Calculated properties

sapphire (Al2O3), Pt_Al, most stable geometry for each charge state
functional: DD-r²SCAN
remark: not checked against measurements
acceptor ionization energy (0/-1): 5.70 eV
pressure coefficient of ε(0/-1) − EV: 22 meV/GPa
linear pressure coefficient of E_CBM − ε(0/-1): 28 meV/GPa

ordered In0.5Al0.5P in No. 115, Ru_In
functional: DD-RSH-CAM
remark: less sure for a partly filled d or f shell
(+1/0) defect level above the top of the valence band: 0.84 eV
donor ionization energy (+1/0): 1.54 eV
acceptor ionization energy (0/-1): 1.42 eV
(0/-1) defect level below the bottom of the conduction band: 0.95 eV
(-1/-2) defect level above the top of the valence band: 2.03 eV
(-1/-2) defect level below the bottom of the conduction band: 0.34 eV

As1 Ga1, Rh_Ga, most stable geometry for each charge state
functional: DD-r²SCAN
remark: the spin is unsure
(+1/0) defect level above the top of the valence band: 0.39 eV
pressure coefficient of ε(+1/0) − EV: 0 meV/GPa
linear pressure coefficient of E_CBM − ε(+1/0): 114 meV/GPa

O4 Si1 Zr1 in No. 141, Ta_Zr
functional: G₀W₀@r²SCAN + r²SCAN relaxation energies
remark: spin-orbit coupling matters here, and is left out; less sure for a partly filled d or f shell; the host's gap may be too narrow; not converged with the cell's size; not checked against measurements
(+1/0) defect level above the top of the valence band: 5.07 eV

ordered GeSe0.25S0.75 in No. 2, Rh_Ge, ordered alloy, Wyckoff position 2i with 2 S and 1 Se neighbors at an average distance of 2.48 Å
functional: r²SCAN+rVV10 with HSE06 band edges
remark: less sure for a partly filled d or f shell; a lower state may be missing; a charge may not be stable
(-1/-2) defect level above the top of the valence band: 1.05 eV
(-1/-2) defect level below the bottom of the conduction band: 0.56 eV

ordered PbZr0.5Ti0.5O3 in No. 160, Ag_Zr
functional: r²SCAN with HSE06 band edges
remark: less sure for a partly filled d or f shell; a charge may not be stable; the host's gap is unsure
(+4/+3) defect level above the top of the valence band: 0.00 eV
(+4/+3) defect level below the bottom of the conduction band: 3.88 eV

ordered Ga0.75Al0.25P in No. 215, Ce_Ga, ordered alloy
functional: G₀W₀@r²SCAN + r²SCAN relaxation energies
remark: less sure for a partly filled d or f shell; a doubtful quasiparticle; not converged with the cell's size; not checked against measurements
(+1/0) defect level above the top of the valence band: 0.62 eV

Ge, In_Ge-N_Ge associate, most stable geometry for each charge state
functional: HSE06 hybrid DFT
acceptor ionization energy (0/-1): 0.57 eV
pressure coefficient of ε(0/-1) − EV: 28 meV/GPa
linear pressure coefficient of E_CBM − ε(0/-1): 24 meV/GPa